Computed values

With DFT-PBE, we obtain for Mg2ZnO3 (space group I4/mmm) (-0.75% biaxial strain in the (001) plane) an E_strained − E_unstrained of 1.153 meV per atom and a mean in-plane normal stress in the tension-positive convention of -2.047 GPa. Calculations on a nanosheet of W2SeTe3 (+0.75% uniaxial strain in its plane, at right angles to a shortest lattice vector) with DFT-PBEsol yield a calculated min. direct gap of 1.127 eV.